| Compound | Symmetry | Method | Theoretical direct band gap [eV] |
|---|---|---|---|
| O8PbSe2Tl2 | #166 | DD-r2SCANH | 6.310 |